Simulation summary

We ran r2SCAN on orthorhombic Pt4SiGe3 [#25] and found that its calculated band gap is 0.00 eV.

When triclinic Mg3Zr2TaZn3Sn3 [#2] (ordering with P-1 symmetry, 67% of pairs unlike) is calculated with HSE06, the calculated band gap is 0.00 eV.